Calculated properties

## InGa$_{3}$P$_{4}$ in P3m1, under biaxial strain of -2% in the (10$\bar{1}$0) plane
rev-vdW-DF2 results
hole mass (harmonic mean over directions): 0.269 m_e
energy relative to the unstrained cell: 9.265 meV/atom
mean in-plane stress, positive in tension: -3.391 GPa

## C$_{2}$H$_{9}$N$_{5}$S$_{7}$ in P$\bar{1}$
r2SCAN+D3(BJ) results
remark: doubtful
lattice constant a: 4.155 Å

## C$_{6}$H$_{8}$O$_{5}$ in P2/c, external pressure of 1 GPa
RS-DDH results
calculated band gap: 5.4 eV

## Mn$_{2}$Co$_{2}$Pd$_{2}$GaAl in P$\bar{4}$m2
r²SCAN results
density of states within about 0.2 eV of the Fermi level: 0.251 states/eV per atom
spin polarisation near the Fermi level: 43.24 %
largest spin moment on one atom: 3.757 μB

## RbAlPH in P6$_{3}$mc
PET-OMAD-S (machine-learned potential) results
volume: 21 Å³ per atom

## Bi$_{7}$O$_{5}$F$_{11}$ in C2
r²SCAN results
remark: doubtful: it includes the strain energy of another functional's geometry
formation energy: -2.2 eV per atom

## V$_{2}$Rh$_{3}$ in I4/mmm
PBEsol results
volume: 13 Å³ per atom

## Ca$_{2}$CuInO$_{3}$S in P4/nmm
r²SCAN results
volume: 15 Å³ per atom

## Cr$_{8}$Co in I4/mmm, uniaxially strained by +2.4% along [100]
r²SCAN results
remark: doubtful
calculated band gap: 0.0 eV

## Sc$_{4}$Ir$_{2}$Zn in R$\bar{3}$m
PBEsol results
formation energy: -0.7 eV per atom

## Ba2MnTeO6 in P4/mmm
PBEsol+DMFT results
largest lasting moment of a d shell in the paramagnet: 4.188 μB
largest instantaneous moment of a d shell: 4.285 μB

## Nb$_{5}$MnRh$_{4}$ in P4/mmm
PET-OMat-S (machine-learned potential) results
remark: doubtful: the cell is unstable against strain in DFT
bulk modulus: 209 GPa